- amorphous Al2O3 with 7.2 F atoms/nm², intact adsorbed CoCp(CO)2, coverage 0.90 per nm²: r²SCAN on r²SCAN+rVV10 geometries (remark: one small patch, and a learned potential made the glass; the surface is metastable, as it has a lower form; a bond of the surface opens) vacuum level (VL) shift due to the adsorbate, referenced to the adsorbate-free surface -0.92 eV
- (101) surface of α-cristobalite SiO2 with NH2 at a coverage of 4.9 nm⁻², adsorbed product of the step N-H* + SiMe3(NMe2) → N-SiMe3* + HNMe2, coverage 0.61 per nm²: r²SCAN on r²SCAN+rVV10 geometries (remark: one of several forms of this termination; the surface is metastable, as it has a lower form; the product may have lower forms) vacuum level (VL) shift due to the adsorbate, referenced to the adsorbate-free surface 0.17 eV
- OH/H-terminated Si(100)-(2×1) (one of each per dimer, all OH on the same side of the dimer row), intact adsorbed HfBr4, coverage 0.85 per nm²: r²SCAN on r²SCAN+rVV10 geometries vacuum level (VL) shift due to the adsorbate, referenced to the adsorbate-free surface 0.89 eV
- Si3N4(0001) (β phase, NH2: 6.0 nm⁻², NH: 6.0 nm⁻²), adsorbed product of the step Hf-N-H* + Ti(NMe2)4 → Hf-N-Ti(NMe2)3* + HNMe2 (earlier: HfCl4 binds at N-H and loses Cl as HCl, then NH3 replaces the grafted group's Cl with NH2, releasing HCl (three times)), coverage 0.67 per nm²: r²SCAN on r²SCAN+rVV10 geometries (remark: the product may have lower forms) vacuum level (VL) shift due to the adsorbate, referenced to the adsorbate-free surface 0.78 eV
- amorphous HfO2 with 6.7 F atoms/nm², reacted acetic acid (split into C2H3O2 (on Hf) and H (on O)), coverage 0.84 per nm²: r²SCAN on r²SCAN+rVV10 geometries (remark: one small patch, and a learned potential made the glass; the surface is metastable, as it has a lower form; other products may be lower) vacuum level (VL) shift due to the adsorbate, referenced to the adsorbate-free surface -0.39 eV